compound; symmetry; system; method; remark; result
B5CSm; #99; +0.5% equibiaxial strain in (001); DFT-PBEsol; -; magnetic moment 0.85 μB/atom
Ca3CdZn2N2As2; Pm; -; PET-OMat-S (machine-learned potential); -; mean atomic volume 19.2 Å³/atom
CrPt6Zr; #123; -; DFT (r2SCAN); -; E_form -0.72 eV atom⁻¹
TiAl3-type InPd3; -; -; DFT-PBEsol; -; elastic Debye temperature θ_D 287.5 K
CaZnPH; R-3m; -; DFT-PBEsol; -; bulk modulus 66 GPa
Cu2Se4Si; #121; -; DFT-PBEsol; -; mean atomic volume 21.2 Å³/atom
PtRhCo8; P4/m; -; PBEsol+DMFT; -; "largest screened d-shell local moment in the paramagnetic phase 0.939 μ_B; max. instantaneous d moment 1.688 μ_B; mass enhancement m*/m 2.473"
Al5CoGd; #123; -; DFT-PBEsol; without LO-TO splitting; highest Γ-point phonon frequency 382 1/cm
TaIr2Al5; I4/mmm; -; DFT-PBEsol; -; lowest optical-branch frequency at the BZ center (negative for an imaginary mode) 98.66 1/cm
B2Ni3; #71; -2% [001] uniaxial strain; DFT (r2SCAN); -; "density of states within about 0.2 eV of the Fermi energy 0.392 states/eV per atom; energy relative to the unstrained structure 2.367 meV/atom; σ_uniaxial (tensile > 0) -4.257 GPa"
BiCaFSe2; #129; -; DFT (r2SCAN); -; "absorption edge at α = 10 μm⁻¹ 1.202 eV; 589 nm reflectivity 49.76 %; RI at 589 nm 3.218; optical constant k at λ = 589 nm 2.798; RI at 193 nm 1.514; optical constant k at λ = 193 nm 1.776"
CdMg3S3Se; Amm2; -; DFT-PBEsol; -; mean atomic volume 23.9 Å³/atom
Rh3Pt2Ni; C2/m; -; MACE-MPA-0 (machine-learned potential); -; lowest optical-branch frequency at the BZ center (negative for an imaginary mode) 91.89 1/cm
Au2MgS4Sn; #111; -; hybrid DFT (HSE06); -; electron effective mass 0.13 m_0
Li4O4Pt; #87; -; DFT-PBEsol; -; E_form -1.47 eV atom⁻¹
CuFePt; #44; up-up-down spin configuration; DFT-PBEsol; -; magnetic moment 0.35 μB/atom
BiI6MgNa; #149; -; DFT (r2SCAN); -; E_form -1.11 eV atom⁻¹
RhTeCl; C2/m; +1.2% shear strain between [001] and [010]; HSE06+D3; -; "mean nearest-neighbour distance 2.518 Å; shortest Cl–neighbor distance in the first coordination shell 2.502 Å; largest Cl–ligand distance in the first coordination shell 2.527 Å"
AgAuS; #46; -; TPSS; doubtful: it includes the strain energy of another functional's geometry; E_form 0.08 eV atom⁻¹
C4H8N10O8; P-1; +1.6% biaxial strain in the (010) plane; r2SCAN+rVV10; doubtful; electron effective mass 4.24 m_0
As2La2Ni2SiSn; #99; -; r2SCAN-L; -; density of states within about 0.2 eV of the Fermi energy 0.600 states/eV per atom
GeSiSn2V12; #202; -; vdW-DF2; -; E_form -0.03 eV atom⁻¹
AlIn2Sb3; #139; -1.5% [110] uniaxial strain; DFT (r2SCAN); -; "density of states within about 0.2 eV of the Fermi energy 0.551 states/eV per atom; energy relative to the unstrained structure 1.955 meV/atom; σ_uniaxial (tensile > 0) -1.688 GPa"
HgPb3S6Sn2; #12; -; DFT-PBEsol; without LO-TO splitting; highest Γ-point phonon frequency 235 1/cm
AlCo2GaMn2Ti2; #115; -; DFT-PBEsol; -; bulk modulus 198 GPa
ZrW4Se10; P-3m1; -; rVV10; -; mean atomic volume 22.1 Å³/atom
Br6In2RbY; #146; -; DFT-PBEsol; -; electron effective mass 2.03 m_0
As2CuGaSe6; #163; -; OFR2; doubtful: it includes the strain energy of another functional's geometry; E_form -0.11 eV atom⁻¹
Ti2NbSb; Ama2; -2.25% biaxial strain in the (001) plane; DFT-PBEsol; -; "density of states within about 0.2 eV of the Fermi energy 1.225 states/eV per atom; energy relative to the unstrained structure 10.35 meV/atom; average in-plane normal stress (+ tensile, − compressive) -4.672 GPa"
tetragonal CoLa2O4; #139; -; MS1; doubtful: the run may have ended in a false, metastable or unconverged electronic or spin state; theoretical bandgap energy 0.15 eV
Co4IrZr; #216; +1% [001] uniaxial strain; hybrid DFT (HSE06); -; "density of states within about 0.2 eV of the Fermi energy 0.445 states/eV per atom; spin polarization near E_F -8.06 %; largest local spin magnetic moment μ_spin 2.155 μ_B"
BaCdGa2Pt; #119; -0.75% [110] uniaxial strain; DFT (LDA); -; density of states within about 0.2 eV of the Fermi energy 0.642 states/eV per atom